[HSE06] zinc blende GaAs, Si at the Ga position (Si_{Ga}): total spin moment for q = +1 = 0 Bohr magnetons
[HSE06] anatase TiO2, Al–Nb defect pair (Al_{Ti}–Nb_{Ti}): total spin moment for q = +1 = 1 Bohr magnetons, total spin moment for q = 0 = 0 Bohr magnetons
[HSE06] monoclinic HfO2, vacancy–H defect pair (V_{Hf}–H_{i}) (remark: the host may rearrange around v_Hf–H_i(-5); v_Hf–H_i(-5) may not be converged): total spin moment for q = -5 = 0 Bohr magnetons
[HSE06] beta-Ga2O3, Si at the Ga position (Si_{Ga}): total spin moment for q = +1 = 0 Bohr magnetons
[HSE06] InGaZnO4 (space group P2/m), N at the O position (N_{O}), long-range-ordered alloy: total spin moment for q = 0 = 1 Bohr magnetons, total spin moment for q = -1 = 0 Bohr magnetons
[HSE06] C-type Y2O3, H–H defect pair (H_{i}–H_{i}): total spin moment for q = +2 = 0 Bohr magnetons, total spin moment for q = 0 = 0 Bohr magnetons, total spin moment for q = -2 = 0 Bohr magnetons
[HSE06] 4H-SiC, Sc–vacancy defect pair (Sc_{Si}–V_{Si}) (remark: Sc_Si–v_Si(-2) can rearrange into a lower defect; Sc_Si–v_Si can rearrange into a lower defect; another spin is within 0.1 eV): total spin moment for q = -2 = 3 Bohr magnetons
[HSE06] HfZrO4 (space group Pc), F on O's site next to Y on Hf's site, an ordered alloy: total spin moment for q = +1 = 1 Bohr magnetons, total spin moment for q = 0 = 0 Bohr magnetons, total spin moment for q = -2 = 0 Bohr magnetons